Simulation summary

When interstitial oxygen in polar orthorhombic HfO2 [Pca21] (net spin 1 μB at charge -1 and 0 μB at charge -2) is calculated with DD-r2SCAN (remark: one charge is never the lowest (negative U); from an extrapolated curve; such barriers missed their lab check, and real ones can be far lower), the classical h⁺ capture barrier (CCD curve crossing, q_initial = -2) is 0.13 eV.